DFT results

According to HSE, Cu on Sn's site in rutile SnO2 (P42/mnm) (charge -1, 2 unpaired electrons) has a copper–oxygen distance for the 2 closest oxygen neighbors of 2.02 Å, a force constant k of the Cu–O stretch (2 nearest O atoms) of 2.5 eV/Å², a distance from Cu to each of its 3rd to 6th closest O neighbors of 2.02 Å and a k<sub>stretch</sub>(Cu–O) for the 3rd–6th nearest O of 2.8 eV/Å².